trigonal GaBP2 [P3m1], +1.6% biaxial strain in the (0001) plane
functional: DFT (PBEsol)
computed energy band gap: 0.40 eV